Compound, Symmetry, Theory, N_3d(EF) of Ti in states/(eV·Ti atom), N_5d(EF) of Ta in states/(eV·Ta atom), N_4d(EF) of Mo in states/(eV·Mo atom), N_4d(EF) of Rh in states/(eV·Rh atom)
TiTaMoRh, F-43m, r2SCAN meta-GGA, 0.35, 0.29, 0.24, 0.31